With r²SCAN, we obtain for FeMnPdPt (Cmmm) a total magnetic moment per atom of 1.9 μB per atom. Calculations on S₈Se₂Sn₃V₂ (P3m1) with PBE+D3(BJ) yield a total magnetic moment per atom of 0.1 μB per atom. Calculations on CsCuI3 (P63/mmc) (on the lattice of CsMnI3) with r2SCAN+rVV10 yield a total magnetic moment per atom of 0.0 μB per atom. With optB88-vdW, we obtain for LiCrNbO4 (P4322) a total magnetic moment per atom of 0.5 μB per atom. Calculations on MoVS4 (P-6m2) with r²SCAN yield a total magnetic moment per atom of 0.2 μB per atom. With MS2, we obtain for ThCr2Si2-type BaCo2As2 (I4/mmm) a total magnetic moment per atom of 0.2 μB per atom. Calculations on CoMn₂Ni (Pmmm) with PW91 yield a total magnetic moment per atom of 0.0 μB per atom. Calculations on GeHgIr₄Mn₂ (R-3m) (+1.5% (0001) biaxial strain) with PBE yield a total magnetic moment per atom of 1.0 μB per atom. Calculations on HfO₈Ti₂V (P2) (uniaxial strain ∥ [010]: -1%) with LDA yield a total magnetic moment per atom of 0.1 μB per atom. With r²SCAN, we obtain for LiO₄PV (Cmcm) a total magnetic moment per atom of 0.0 μB per atom. Calculations on hcp cobalt (P6₃/mmc) with WC yield a total magnetic moment per atom of 1.6 μB per atom. In experiments on Co (P63/mmc), the saturation moment per atom is 1.7 μB (0 K). With PBEsol, we obtain for a sheet of Ni2PClBr2 (-1.5% uniaxial strain in its plane, at right angles to a shortest lattice vector) a total magnetic moment per atom of 0.2 μB per atom. With LDA, we obtain for CrMoO₆Sr₂ (P4/mmm) ((001) in-plane biaxial strain of +2%, no out-of-plane cell relaxation) (remark: not the ground state) a total magnetic moment per atom of 0.2 μB per atom. Calculations on Co₃F₁₂NaRb₂ (C2/m) with r²SCAN yield a total magnetic moment per atom of 0.2 μB per atom. With PBE+U, we obtain for Gd4Ni2Sn5 (C2/m) a total magnetic moment per atom of 2.6 μB per atom. With r²SCAN, we obtain for B2 MnZn (Pm-3m) a total magnetic moment per atom of 0.0 μB per atom. With PW91, we obtain for LaMnZn₂ (P4/mmm) (spins antiparallel between neighbouring (110) planes) a total magnetic moment per atom of 0.0 μB per atom. Calculations on Ta3Mn3Al2 (R3m) with rSCAN yield a total magnetic moment per atom of 0.8 μB per atom. With PBEsol, we obtain for Hf₂O₈TiV (Pmm2) a total magnetic moment per atom of 0.1 μB per atom. With WC, we obtain for FeMnO₆Ti₂ (R3) (4.5 GPa) a total magnetic moment per atom of 0.1 μB per atom. Calculations on Co2Pt2PdNi (C2/m) with WC yield a total magnetic moment per atom of 0.9 μB per atom. With PBEsol, we obtain for Co₃LiO₆ (C2/m) (+2% (001) biaxial strain) a total magnetic moment per atom of 0.2 μB per atom. Calculations on Fe₂O₃S₃Y₂ (P-4m2) with PBEsol yield a total magnetic moment per atom of 0.4 μB per atom. With r²SCAN, we obtain for manganese mononitride (P6₃mc) ((0001) in-plane biaxial strain of +2%, no out-of-plane cell relaxation) a total magnetic moment per atom of 1.2 μB per atom.